{"formula": "thermal ALD of NiSi on Ni/Si-terminated NiSi(111) from Ni(iPr-dad)2, then SiH3Cl", "case": "doses: 10 Pa for 2 s then 100 Pa for 10 s, with 5 s purges, iPr-dad: 1,4-diisopropyl-1,4-diazabutadiene", "xc": "a mean-field microkinetic model on RPBE//rev-vdW-DF2 (worse than guessing on published processes)", "remark": "this model missed its lab check; growth from the precursor alone may be false; the model has no sink for the precursor's carbon, so any that stays limits growth; no growth of NiSi; that may be false, as this functional puts deposition too far uphill; not yet steady", "net growth per cycle of nickel at a deposition temperature of 400 °C [atoms/nm²]": 0.00, "net growth per cycle of silicon at a deposition temperature of 400 °C [atoms/nm²]": 0.0061}
{"formula": "thermal ALD of Ni2Si on Ni-terminated δ-Ni2Si(100) (axes b < a < c) from Ni(EtCp)2, then SiH3CH3", "case": "doses: 10 Pa for 2 s then 100 Pa for 10 s, with 5 s purges", "xc": "a mean-field microkinetic model on r2SCAN+rVV10//rev-vdW-DF2 (worse than guessing on published processes)", "remark": "this model missed its lab check; growth from the precursor alone may be false; the model has no sink for the precursor's carbon, so any that stays limits growth; saturation is unsure, as dense layers rebuild the surface; no growth of Ni2Si, with solid C favoured; that may be false, as this functional puts deposition too far uphill", "net growth per cycle of nickel at a deposition temperature of 300 °C [atoms/nm²]": 0.00, "net growth per cycle of silicon at a deposition temperature of 300 °C [atoms/nm²]": 0.00}